Computed values

r²SCAN+rVV10 predicts that the etch step (*Si)2(*SiF)SiF + HCl(g) → (*Si)2SiClF + *SiHF (HCl breaking the Si-Si dimer bond) on (2×1) Si(100) with one fluorine atom chemisorbed on each atom of the surface dimers (A_cell = 1.18 nm²) (remark: not checked against measurements) has an E_ads of the reactant (negative if bound) of -0.23 eV and a relative energy of the product (separated reactants = 0) of -1.24 eV.
HSE06-D3(BJ)//r²SCAN+rVV10 gives the reaction O-H* + VOCl3 → O-VOCl2* + HCl (first ligand exchange) on α-cristobalite SiO₂(101) terminated by 4.9 non-geminal single silanol groups per nm² (in-plane supercell area 1.63 nm²) (remark: not checked against measurements) a reactant adsorption energy (negative if bound) of -0.56 eV, an E(separated products) − E(separated reactants) of -0.18 eV, a reaction energy ΔE, separated reactants → separated products, at the most favorable site found of -0.31 eV, an E_rxn with the gaseous product still adsorbed, relative to the separated reactants of -0.66 eV and an E_des of the gaseous product of 0.48 eV.